Computed values

| compound | symmetry | case | method | remark | result |
|---|---|---|---|---|---|
| GdYN2 | P4/mmm, No. 123 | (110) face, film thickness 9.8 Å | PBEsol | - | ⟨d_NN⟩ 2.335 Å; distance between the top and bottom atomic planes of the slab 7.287 Å; min. internuclear distance 2.313 Å |
| Pb2SnS2Se | P3m1 | (11-20) surface, 8.5 Å film | HSEsol | - | computed direct band gap 1.805 eV |
| Zr8SiCN6 | C2/m, No. 12 | - | revTPSS | doubtful: it includes the strain energy of another functional's geometry | enthalpy of mixing ΔH_mix from the P2/m end members Zr4CN3 and Zr4SiN3 43.31 meV atom⁻¹ |
| V2AlC MAX phase | P63/mmc | - | PBEsol | - | cell volume per atom 12 Å³/atom |
| Pb2Pt2S3Se5 | - | sheet | HSE03 | doubtful | ionisation energy 6.2 eV |
| MgCu2-type HfMo2 | - | scandium on the hafnium site (ScHf), dopant: Sc, 12.5% | r2SCAN | - | N(E) within ~0.4 eV of E_F 0.584 states/eV per atom |
| PbZr2SnO8 | Cmm2, No. 35 | - | PBE | - | m_h* (harmonic average over directions) 1.813 m_0 |
| B2 GaCo | Pm-3m, No. 221 | (110) face, film thickness 12.2 Å | PBE | - | N(E) within ~0.2 eV of E_F 0.600 states/eV per atom |
| ordered NiGe0.5Si0.5 | Pmn21, No. 31 | (100) face, film thickness 5.1 Å | PBEsol | - | surface formation energy 1.9 J m⁻² |
| ordered Ga0.125Al0.875 | Cmmm, No. 65 | neutral aluminum vacancy (VAl) (next to 11 Al and 1 Ga), Ga-rich limit, 32-atom supercell | LDA | doubtful: it includes the strain energy of another functional's geometry | ΔE_f 0.8 eV |
| Zr3NbC4 | R-3m | neutral Zr vacancy (site 1 of 2), 32-atom cell, from the pure elements | PET-OMat-S (machine-learned potential) | - | ΔE_f 7.7 eV |
| YAlO3 | R-3c, No. 167 | (11-20) face, film thickness 10.6 Å | PBE | - | surface formation energy 1.2 J m⁻² |